DFT results

compound & symmetry & theory & result \\
\hline
(110) Pu2C3-type Y$_2$C$_3$ surface & - & DFT-r2SCAN & surface energy γ 1.1 J m-2 \\
Rb$_{12}$WO$_6$ & #148 & DFT-r2SCAN & reflectance contrast between polarisations at 633 nm 3 points; mean interband contribution to Im ε between 800 and 2500 nm 4.9; average C$_{abs}$/V of a small sphere in water (λ = 700–1350 nm) 43.3 μm² per μm³; average C$_{abs}$/V of a small sphere in water (λ = 400–700 nm) 9.0 μm² per μm³ \\